Simulation summary

Q: What does DD-PBE0 give for amorphous indium gallium oxide (1:5 In:Ga) with one O replaced by N (for E_F at the conduction band minimum and ½N₂ and ½O₂ reservoirs, at the oxygen site formerly bound to gallium at 1.86 and 1.89 Å and indium at 2.08 Å) (remark: a learned potential made the glass; not checked against measurements, and a related check on crystals missed; one site in one model)?
A: The E_f (q = -1) is 3.08 eV.

Task: estimate the r2SCAN+rVV10//rev-vdW-DF2 result for HfNF3 adsorbed on Hf/N-terminated HfN(100) (remark: the same calculation in rev-vdW-DF2 missed its lab check).
Answer: reaction energy to form it from solid hafnium and gaseous HF, NH₃ and H₂ -9.25 eV

Q: What does optB88-vdW//rev-vdW-DF2 give for adsorbed Rh(CO)₂ on Rh(111) with preadsorbed I at 2.5 atoms/nm² (A = 1.57 nm²) (remark: the same calculation in rev-vdW-DF2 missed its lab check on clean surfaces; a ligand is bound by another atom than usual)?
A: The reaction energy to form it from solid rhodium and gaseous CH₄, H₂O and H₂ is 2.39 eV.

Task: estimate the DD-PBE0 result for O interstitial in amorphous In-Ga-Zn-O (In:Ga:Zn = 2:1:1) (site where it relaxes to a peroxide ion at charge 0, O bonded to In (2.25, 2.34 Å) and its partner O to In (2.23, 2.29, 2.30 Å), E_F at the conduction band bottom, against ½O₂) (remark: a learned potential made the glass; not checked against measurements, and a related check on crystals missed; a single hole may be bound too weakly; one site in one model; includes a lasting rearrangement of the glass).
Answer: E_f (q = -1) 0.17 eV

Q: What does r²SCAN give for near-interface V_N, SiO₂ on the polar faces of Al₀.₂₅Ga₀.₇₅N (3.9 Å into the Al0.25Ga0.75N from interface 1, the metal face, (0001), of Al0.25Ga0.75N against SiO2, at a site bonded to 2 Al + 2 Ga, Fermi level at the VBM of Al0.25Ga0.75N, against N2 molecules) (remark: one site in one model; includes a wider rearrangement of the stack; not checked against measurements)?
A: The E_f (q = +2) is 2.31 eV, the E_f (q = +1) is 2.38 eV and the E_f (q = 0) is 4.97 eV.

Q: What does r2SCAN+rVV10//rev-vdW-DF2 give for CHCCHCC on Al-terminated NiAl(100) (remark: the same calculation in rev-vdW-DF2 missed its lab check)?
A: The formation energy referenced to gas-phase CH₄ and H₂ is 6.77 eV.

Task: estimate the HISS result for interstitial H near the interface of nitrided SiO2 on Si0.75Ge0.25(110) strained to Si (5.1 Å into the amorphous SiO2 from interface 2, bonded to 1 O at charge +1, bonded to 1 Si at charge -1, Fermi level at the VBM of Si0.75Ge0.25, against H2 molecules) (remark: one site in one model; its depth differs with its charge; not checked against measurements).
Answer: E_f (q = +1) 0.68 eV and E_f (q = -1) 2.12 eV

Task: estimate the optB88-vdW//rev-vdW-DF2 result for CH₃CH₂O on the (0001) surface of ruthenium precovered with 2.9 CH₂CHCH₂ species per nm² (A = 1.02 nm²) (remark: the same calculation in rev-vdW-DF2 missed its lab check on clean surfaces).
Answer: ΔE_f (vs. CH₄(g), H₂O(g), H₂(g)) 0.76 eV and adsorption energy difference from the bare surface (positive if weaker) 0.14 eV

Task: estimate the RPBE//rev-vdW-DF2 result for CH₃CNCH₃ adsorbed on Al/Cu-terminated θ-CuAl₂(101) (remark: the same calculation in rev-vdW-DF2 missed its lab check).
Answer: ΔE_f (vs. CH₄(g), NH₃(g), H₂(g)) 3.75 eV

Q: What does r2SCAN+rVV10//rev-vdW-DF2 give for CH₃CH(CH₃)NCCH₃ adsorbed on the NiSi (010) facet terminated by nickel and silicon (b axis shortest, c axis longest) (remark: the same calculation in rev-vdW-DF2 missed its lab check)?
A: The ΔE_f (vs. CH₄(g), NH₃(g), H₂(g)) is 3.07 eV.

Q: What does rev-vdW-DF2 give for CoCl_ad on the CoAl(110) facet terminated by both Al and Co and already bearing CH₃ at a surface density of 6.6 nm⁻² (A = 0.91 nm²) (remark: this method missed its lab check on clean surfaces)?
A: The formation energy relative to Co(s), HCl(g) and H₂(g) is 0.03 eV.

Task: estimate the r2SCAN+rVV10//rev-vdW-DF2 result for adsorbed C₂H₅ on Mo(110) with preadsorbed Br at 5.3 atoms/nm² (A = 1.12 nm²) (remark: the same calculation in rev-vdW-DF2 missed its lab check on clean surfaces; the layer rearranges into a higher form than its reference, and a lower one may exist).
Answer: formation energy referenced to gas-phase CH₄ and H₂ 1.10 eV and adsorption energy difference from the bare surface (positive if weaker) 0.72 eV